formula	space group	functional	result
SrMgZn17	R3m	r2SCAN	dNN(Zn–Zn) 2.56 Å; minimum Mg–Zn interatomic distance 3.06 Å; minimum Sr–Zn interatomic distance 3.19 Å
Fr3EuF6	R-3m	r2SCAN	minimum Eu–F interatomic distance 2.23 Å; minimum Fr–F interatomic distance 2.99 Å